Calculated properties

Formula & Space group & Functional & Result \\
\hline
AlAg14Si & Amm2 & r2SCAN & states at the Fermi level per eV per atom of its element (Ag 4d) 0.042; states at the Fermi level per eV per atom of its element (Al 3p) 0.40; states at the Fermi level per eV per atom of its element (Si 3p) 0.47 \\
LaC & C2/m & r2SCAN+rVV10 & states at the Fermi level per eV per atom of its element (La 5d) 0.55; states at the Fermi level per eV per atom of its element (La 4f) 0.075; states at the Fermi level per eV per atom of its element (C 2p) 0.21 \\
SnSb7 & Pm & r2SCAN+rVV10 & states at the Fermi level per eV per atom of its element (Sn 5s) 0.11; states at the Fermi level per eV per atom of its element (Sn 5p) 0.28; states at the Fermi level per eV per atom of its element (Sb 5s) 0.031; states at the Fermi level per eV per atom of its element (Sb 5p) 0.20 \\
AlZn5 & C2/m & r2SCAN & states at the Fermi level per eV per atom of its element (Zn 3d) 0.010; states at the Fermi level per eV per atom of its element (Al 3p) 0.30 \\
Ir2RhNpB2 & Cmmm & r2SCAN & states at the Fermi level per eV per atom of its element (Np 6d) 0.20; states at the Fermi level per eV per atom of its element (Np 5f) 0.50; states at the Fermi level per eV per atom of its element (Rh 4d) 0.35; states at the Fermi level per eV per atom of its element (Ir 5d) 0.44; states at the Fermi level per eV per atom of its element (B 2p) 0.16 \\
Ga3ZnNi4Sc2 & P-4m2 & r2SCAN & states at the Fermi level per eV per atom of its element (Sc 3d) 0.65; states at the Fermi level per eV per atom of its element (Ni 3d) 0.37; states at the Fermi level per eV per atom of its element (Zn 3d) 0.013; states at the Fermi level per eV per atom of its element (Ga 4s) 0.041; states at the Fermi level per eV per atom of its element (Ga 4p) 0.36 \\
ScZr2Ti3N6 & C2/m & r2SCAN & states at the Fermi level per eV per atom of its element (Sc 3d) 0.27; states at the Fermi level per eV per atom of its element (Zr 4d) 0.38; states at the Fermi level per eV per atom of its element (Ti 3d) 0.87; states at the Fermi level per eV per atom of its element (N 2p) 0.098 \\
AgMgScY & F-43m & r2SCAN & states at the Fermi level per eV per atom of its element (Y 4d) 1.20; states at the Fermi level per eV per atom of its element (Sc 3d) 1.29; states at the Fermi level per eV per atom of its element (Ag 4d) 0.097 \\
Al4La3Si6 & P-3m1 & r2SCAN & states at the Fermi level per eV per atom of its element (La 5d) 0.56; states at the Fermi level per eV per atom of its element (La 4f) 0.11; states at the Fermi level per eV per atom of its element (Al 3p) 0.13; states at the Fermi level per eV per atom of its element (Si 3p) 0.16 \\
FeZr3Hf3Te2 & P-62m & r2SCAN & states at the Fermi level per eV per atom of its element (Hf 5d) 0.65; states at the Fermi level per eV per atom of its element (Zr 4d) 0.72; states at the Fermi level per eV per atom of its element (Fe 3d) 0.56; states at the Fermi level per eV per atom of its element (Te 5s) 0.009; states at the Fermi level per eV per atom of its element (Te 5p) 0.038 \\
MoLu6Sb2 & P-62m & r2SCAN+rVV10 & states at the Fermi level per eV per atom of its element (Lu 5d) 0.30; states at the Fermi level per eV per atom of its element (Lu 4f) 0.001; states at the Fermi level per eV per atom of its element (Mo 4d) 0.10; states at the Fermi level per eV per atom of its element (Sb 5s) 0.006; states at the Fermi level per eV per atom of its element (Sb 5p) 0.055 \\
SrNi2Sb2 & I4/mmm & r2SCAN & states at the Fermi level per eV per atom of its element (Sr 4d) 0.32; states at the Fermi level per eV per atom of its element (Ni 3d) 0.57; states at the Fermi level per eV per atom of its element (Sb 5s) 0.036; states at the Fermi level per eV per atom of its element (Sb 5p) 0.31 \\
ZnIr2LaCa & Imm2 & r2SCAN & states at the Fermi level per eV per atom of its element (Ca 3d) 0.18; states at the Fermi level per eV per atom of its element (La 5d) 0.44; states at the Fermi level per eV per atom of its element (La 4f) 0.053; states at the Fermi level per eV per atom of its element (Ir 5d) 0.30; states at the Fermi level per eV per atom of its element (Zn 3d) 0.012 \\
Ga2Zn2Cu5 & C2/m & r2SCAN & states at the Fermi level per eV per atom of its element (Cu 3d) 0.091; states at the Fermi level per eV per atom of its element (Zn 3d) 0.009; states at the Fermi level per eV per atom of its element (Ga 4s) 0.069; states at the Fermi level per eV per atom of its element (Ga 4p) 0.43 \\
Sr3Rh7B2 & R-3m & r2SCAN & states at the Fermi level per eV per atom of its element (Sr 4d) 0.22; states at the Fermi level per eV per atom of its element (Rh 4d) 0.78; states at the Fermi level per eV per atom of its element (B 2p) 0.19 \\
Nb3Te5 & P1 & r2SCAN+rVV10 & states at the Fermi level per eV per atom of its element (Nb 4d) 0.62; states at the Fermi level per eV per atom of its element (Te 5s) 0.007; states at the Fermi level per eV per atom of its element (Te 5p) 0.10 \\
RuNiMg4La2 & Amm2 & r2SCAN & states at the Fermi level per eV per atom of its element (La 5d) 0.91; states at the Fermi level per eV per atom of its element (La 4f) 0.12; states at the Fermi level per eV per atom of its element (Ni 3d) 0.44; states at the Fermi level per eV per atom of its element (Ru 4d) 0.66 \\
PdAgZn2 & Fm-3m & r2SCAN & states at the Fermi level per eV per atom of its element (Pd 4d) 0.19; states at the Fermi level per eV per atom of its element (Ag 4d) 0.045; states at the Fermi level per eV per atom of its element (Zn 3d) 0.006 \\
Al3Fe4W & P4/mmm & r2SCAN & states at the Fermi level per eV per atom of its element (W 5d) 0.46; states at the Fermi level per eV per atom of its element (Fe 3d) 0.70; states at the Fermi level per eV per atom of its element (Al 3p) 0.13 \\
Pt3Sr2 & Cmce & r2SCAN & states at the Fermi level per eV per atom of its element (Sr 4d) 0.16; states at the Fermi level per eV per atom of its element (Pt 5d) 0.20 \\
AlNi15Si4 & P4/mmm & r2SCAN & states at the Fermi level per eV per atom of its element (Ni 3d) 0.68; states at the Fermi level per eV per atom of its element (Al 3p) 0.047; states at the Fermi level per eV per atom of its element (Si 3p) 0.065 \\
GaPdSrGe2 & I-4m2 & r2SCAN & states at the Fermi level per eV per atom of its element (Sr 4d) 0.28; states at the Fermi level per eV per atom of its element (Pd 4d) 0.22; states at the Fermi level per eV per atom of its element (Ga 4s) 0.069; states at the Fermi level per eV per atom of its element (Ga 4p) 0.11; states at the Fermi level per eV per atom of its element (Ge 4s) 0.036; states at the Fermi level per eV per atom of its element (Ge 4p) 0.26 \\
Y5Bi4Te & Immm & r2SCAN+rVV10 & states at the Fermi level per eV per atom of its element (Y 4d) 0.38; states at the Fermi level per eV per atom of its element (Bi 6s) 0.002; states at the Fermi level per eV per atom of its element (Bi 6p) 0.074; states at the Fermi level per eV per atom of its element (Te 5s) 0.002; states at the Fermi level per eV per atom of its element (Te 5p) 0.039 \\
Sr6As2PSe & P2_1/c & r2SCAN+rVV10 & states at the Fermi level per eV per atom of its element (Sr 4d) 0.24; states at the Fermi level per eV per atom of its element (As 4s) 0.010; states at the Fermi level per eV per atom of its element (As 4p) 0.062; states at the Fermi level per eV per atom of its element (P 3p) 0.038; states at the Fermi level per eV per atom of its element (Se 4p) 0.022 \\
LaNiGa2 & Cmmm & r2SCAN & states at the Fermi level per eV per atom of its element (La 5d) 0.82; states at the Fermi level per eV per atom of its element (La 4f) 0.077; states at the Fermi level per eV per atom of its element (Ni 3d) 0.51; states at the Fermi level per eV per atom of its element (Ga 4s) 0.020; states at the Fermi level per eV per atom of its element (Ga 4p) 0.50 \\
Zn2PtY8 & C2/m & r2SCAN & states at the Fermi level per eV per atom of its element (Y 4d) 0.81; states at the Fermi level per eV per atom of its element (Pt 5d) 0.30; states at the Fermi level per eV per atom of its element (Zn 3d) 0.018 \\
Ga9MgLa10O30 & P-1 & r2SCAN & states at the Fermi level per eV per atom of its element (La 5d) 0.032; states at the Fermi level per eV per atom of its element (La 4f) 0.013; states at the Fermi level per eV per atom of its element (Ga 4s) 0.001; states at the Fermi level per eV per atom of its element (Ga 4p) 0.004; states at the Fermi level per eV per atom of its element (O 2p) 0.55 \\
SmLiGe2 & Pnma & r2SCAN & states at the Fermi level per eV per atom of its element (Sm 5d) 0.69; states at the Fermi level per eV per atom of its element (Ge 4s) 0.024; states at the Fermi level per eV per atom of its element (Ge 4p) 0.22 \\
Ir5VHf6 & Cmmm & r2SCAN & states at the Fermi level per eV per atom of its element (Hf 5d) 0.37; states at the Fermi level per eV per atom of its element (V 3d) 0.98; states at the Fermi level per eV per atom of its element (Ir 5d) 0.54 \\
Au3Ba6Sb & P2_1/m & r2SCAN & states at the Fermi level per eV per atom of its element (Ba 5d) 0.64; states at the Fermi level per eV per atom of its element (Au 5d) 0.020; states at the Fermi level per eV per atom of its element (Sb 5s) 0.020; states at the Fermi level per eV per atom of its element (Sb 5p) 0.22 \\
Al6Ga5Ca3 & Pmmn & r2SCAN & states at the Fermi level per eV per atom of its element (Ca 3d) 0.24; states at the Fermi level per eV per atom of its element (Ga 4s) 0.040; states at the Fermi level per eV per atom of its element (Ga 4p) 0.26; states at the Fermi level per eV per atom of its element (Al 3p) 0.18 \\
Sn3InZr12 & P4/mmm & r2SCAN & states at the Fermi level per eV per atom of its element (Zr 4d) 0.86; states at the Fermi level per eV per atom of its element (In 5s) 0.017; states at the Fermi level per eV per atom of its element (In 5p) 0.35; states at the Fermi level per eV per atom of its element (Sn 5s) 0.014; states at the Fermi level per eV per atom of its element (Sn 5p) 0.34 \\